Within PBEsol, randomly placed Ru atoms on Mo sites in Mo (Im-3m) (3.0 per 100 lattice sites) is found to have a N(E_F) of 0.68 states/(eV atom).